{"compound": "Sr8CeZr7O24(001) surface", "space_group": "P-1", "method": "DFT (r2SCAN)", "surface energy [J/m2]": 1.14}
{"compound": "Li2SbF5(20-1) surface", "space_group": "Cm", "method": "DFT (r2SCAN)", "remark": "may be polar", "surface energy [J/m2]": 0.75}
{"compound": "HgCd2S3", "space_group": "Cc", "system": "(13-3) surface", "method": "DFT (r2SCAN)", "surface energy [J/m2]": 0.39}
{"compound": "FeGa2O4", "space_group": "Imma", "system": "(001) surface", "method": "DFT (r2SCAN)", "surface energy [J/m2]": 1.11}